According to rev-vdW-DF2, HgSnBi2 (R-3m) has a density of states within about 0.2 eV of the Fermi energy of 0.613 states/eV per atom, an average vF of 9.782 10⁵ m/s, a G_VRH of 13.22 GPa, an E_Hill of 36.06 GPa, a single-crystal elastic constant C11 of 62.68 GPa and a single-crystal elastic constant C12 of 30.55 GPa.
According to OFR2, IrCu3Al6 (P3m1, no. 156) has a density of states within about 0.2 eV of the Fermi energy of 0.175 states/eV per atom.
At the PBEsol level, the (101) surface plane of Ti2Ta2NbRu5 (P4/mmm, no. 123) (12.0 Å film) shows a density of states within about 0.2 eV of the Fermi energy of 0.772 states/eV per atom.
According to HSE06, the (110) surface plane of Mo5Ag (C2/m, no. 12) (7.7 Å film) has a density of states within about 0.2 eV of the Fermi energy of 0.639 states/eV per atom.
According to r²SCAN+rVV10, a 2D sheet of PtNb2Te6 (C2/m, no. 12) (1 layer) has a density of states within about 0.2 eV of the Fermi energy of 0.225 states/eV per atom.
At the HSE06 level, the (110) surface plane of MgAgSn (F-43m, no. 216) (9.1 Å film) shows a density of states within about 0.2 eV of the Fermi energy of 0.497 states/eV per atom.
According to PBEsol, the (100) surface plane of Ag2Al (C2/m, no. 12) (19.8 Å film) has a density of states within about 0.2 eV of the Fermi energy of 0.292 states/eV per atom.
According to r2SCAN, the (11-20) surface plane of Ir3Zn (P-6m2, no. 187) (8.2 Å film) has a density of states within about 0.2 eV of the Fermi energy of 1.018 states/eV per atom.